Crystal & Space group & System & Functional & Remark & Average defect scattering rate of 1.5 THz phonons from mass contrast alone [ns⁻¹] \\
\hline
rhombohedral IGZO & R3m & gold at the gallium position, ordered model, neutral, 1e20 defects/cm³ & HSE06 (partly with r2SCAN force constants) + T-matrix and Boltzmann transport & the same calculation in r2SCAN missed its lab check; the real, disordered material conducts heat much less well & 2.5 \\